[r2SCAN ΔSCF on r2SCAN+rVV10 geometries] clean (110) surface of tantalum, surface Ta atom (bonded to H and 10 Ta, and to C and Si of the adsorbate; 0.1 Å above the adsorbate-free surface's top heavy atom) beside reacted SiMe2(NMe2)2 (split into C4H12NSi (on Ta), C2H5N (on Ta) and H (on Ta)), 0.81 nm⁻² coverage (remark: its lab check passed, but had no case like this; other products may be lower): Ta 4f7/2 binding energy (referenced to the Fermi level, calibrated to one measured line) = 22.12 eV, ΔEB(Ta 4f7/2) relative to the substrate line = 0.55 eV, initial-state part of BE(Ta 4f7/2) − BE(substrate Ta 4f7/2) = 0.68 eV, screening component of the substrate-referenced tantalum 4f7/2 binding-energy shift = -0.13 eV
[PBEsol ΔSCF on r2SCAN+rVV10 geometries] bare cubic TaN(100), distorted, surface Ta atom (bonded to 5 N, and to N of the adsorbate; 0.6 Å below the adsorbate-free surface's top heavy atom; one of 3 alike) beside reacted Sn(NMe2)4 (split into C6H18N3Sn (on Ta) and C2H6N (on Ta)), coverage 0.65 per nm² (remark: its lab check passed, but had no case like this; the thin slab distorts; the surface is metastable, as it has a lower form; the slab is probably too thin, so it may be 0.4 eV off; its calibration, in a metal, may not carry over; other products may be lower): Ta 4f7/2 binding energy (referenced to the Fermi level, calibrated to one measured line) = 23.82 eV